crystal & system & method & remark & result \\
\hline
interstitial oxygen in amorphous indium gallium zinc oxide (In:Ga:Zn = 1:1:2) & mean over sites, E$_{F}$ = E$_{CBM}$, vs. ½O$_{2}$ & DD-PBE0 & a learned potential made the glass; not checked against measurements, and a related check on crystals missed & energy of formation for charge state 0 0.91 eV; energy of formation for charge state -2 -1.94 eV \\
SiCl$_{2}$CH$_{3}$ adsorbed on the Si-terminated Mo$_{3}$Si(110) surface & - & rev-vdW-DF2 & this method missed its lab check & ΔE$_{f}$ [CH$_{4}$(g)/SiH$_{4}$(g)/HCl(g)/H$_{2}$(g) reference] -2.68 eV \\
dmpd adsorbed on Ru(10-15) & dmpd: 2,4-dimethylpentadienyl & RPBE//rev-vdW-DF2 & the same calculation in rev-vdW-DF2 missed its lab check & ΔE$_{form}$ (ref. CH$_{4}$(g) and H$_{2}$(g)) 5.78 eV \\
BC adspecies on the Si termination of C54 TiSi$_{2}$(111) & - & r2SCAN+rVV10//rev-vdW-DF2 & the same calculation in rev-vdW-DF2 missed its lab check & formation energy relative to BH$_{3}$(g), CH$_{4}$(g) and H$_{2}$(g) 0.69 eV \\
CH$_{2}$CHCH/CoSi$_{2}$(110) with mixed Co/Si termination & - & rev-vdW-DF2 & this method missed its lab check & ΔE$_{form}$ (ref. CH$_{4}$(g) and H$_{2}$(g)) 2.23 eV \\
O vacancy near the interface of m-HfO$_{2}$(001) on a-SiO$_{2}$ & 3.5 Å into the monoclinic HfO2 from interface 2, at a site bonded to 3 Hf, Fermi level at the VBM of monoclinic HfO2, against O2 molecules & HISS & one site in one model; the defect moves or rebonds away from this site; not checked against measurements & formation energy for a defect charge of +2 -2.53 eV \\
interstitial oxygen in amorphous indium gallium zinc oxide (In:Ga:Zn = 4:2:3) & mean over sites, E$_{F}$ = E$_{CBM}$, vs. ½O$_{2}$ & r²SCAN & a learned potential made the glass; not checked against measurements, and a related check on crystals missed & energy of formation for charge state 0 0.76 eV; energy of formation for charge state -2 -0.55 eV \\
interstitial oxygen in amorphous indium gallium zinc oxide (In:Ga:Zn = 1:1:4) & at a site where it rests at charge 0 as a peroxide ion, with O bonded to Zn at 2.03 Å, Zn at 2.10 Å, Zn at 2.11 Å, and O bonded to Zn at 1.96 Å, In at 2.26 Å, Fermi level at the conduction band minimum, against ½O2 & r²SCAN & a learned potential made the glass; not checked against measurements, and a related check on crystals missed; a single hole may be bound too weakly; one site in one model & energy of formation for charge state -1 0.09 eV \\